DFT results

crystal & symmetry & functional & work function [eV] \\
\hline
(010)-oriented TaPd₄PtAu₄ surface & #65 & r2SCAN & 5.08 \\
(0001)-oriented Ga₂Ti₄N₃ surface & #164 & r2SCAN & 4.22 \\